First-principles data

MACE-MPA-0 (machine-learned potential) predicts that neutral antisite Sn on the Si sublattice (site 6 of 6) in Si3Sn2 in Cm, no. 8 (30-atom supercell, Si-rich conditions) has a formation energy of -0.61 eV. GGA-PBEsol gives AuCuIn2 in P-3m1, no. 164 a density of states within about 0.4 eV of the Fermi level of 0.411 states/eV per atom. GGA-PBE gives C2Ca(001) surface in Cmcm, no. 63 (film thickness 11.9 Å) a mean distance to the nearest neighbour of 1.761 Å, a distance between the film's outermost nuclei of 10.41 Å and a shortest distance between two atoms of 1.306 Å. GGA-PBEsol predicts that NiSi3TiZr(010) surface in Amm2, no. 38 (film thickness 5.6 Å) has a density of states within about 0.2 eV of the Fermi level of 1.040 states/eV per atom. r²SCAN predicts that Se substituting for N (site 1 of 2) in Hf3CN2 in P6322 (8.33% Se) has a density of states within about 0.4 eV of the Fermi level of 0.240 states/eV per atom. r²SCAN gives a S-on-Sb substitution in half-Heusler CoSbZr in F-43m, no. 216 (substitution level 1/8) a substitution energy of 1.20 eV. PET-MAD-S 1.6 (machine-learned potential) predicts that a neutral Ge vacancy (site 4 of 5) in Ge5Si3 in P1, no. 1 (32-atom supercell, Si-rich conditions) has a formation energy of 3.27 eV. SevenNet-0 (machine-learned potential) gives NbPSe in Immm, no. 71 a formation energy of -0.77 eV/atom. PW91 predicts that a neutral Li interstitial in rock-salt NaF in Fm-3m (32-atom cell, F-rich) has a formation energy of 2.02 eV. GGA-PBEsol gives rutile F2Ni in P42/mnm, no. 136 a largest spin moment on one atom of 1.584 μB. Measurements on F2Ni (P42/mnm) find an ordered moment of 2 μB (tetragonal, for Ni, 23 K). r2SCAN+rVV10 gives a neutral S vacancy (site 1 of 3) in HfS3TeZr in P3m1, no. 156 (relative to the pure elements, supercell of 24 atoms) (remark: doubtful: it includes the strain energy of another functional's geometry) a formation energy of 4.71 eV. optB88-vdW predicts that MoNTi in I-4m2, no. 119 (remark: doubtful: it includes the strain energy of another functional's geometry) has a formation energy of -0.95 eV/atom. r²SCAN predicts that an Y-on-Hf substitution (next to 4 C and 2 N) in C3Hf4N in Pm-3m, no. 221 (x_Y = 12.5%) has a density of states within about 0.4 eV of the Fermi level of 0.138 states/eV per atom. GGA-PBEsol gives a two-dimensional structure of MoSe3TeW (remark: doubtful) an ionization energy of 5.32 eV. GGA-PBEsol gives a N-on-O substitution (next to 1 Zr) in O6Pb2TiZr in P4mm, no. 99 (substitution level 1/18) (remark: doubtful: the moment doesn't fit the electron count, so bands are partly filled on this k-mesh) a net spin moment of the cell of 0.558 μB and a largest spin moment on one atom of 0.274 μB. WC gives PbSn in Pmma, no. 51 (remark: doubtful) a mean Fermi velocity of 6.126 10⁵ m/s.